Simulation summary

According to r²SCAN, a dilute Os solute in hexagonal WC (space group P-6m2) has an enthalpy of solution of Os substituting for W of 0.68 eV, a W-site substitutional solution enthalpy of Os at solute saturation of 0.68 eV, a change in supercell volume on replacing one tungsten atom with osmium of -1.5 Å^3 and a solute–vacancy binding energy of Os substituting for W of 0.22 eV.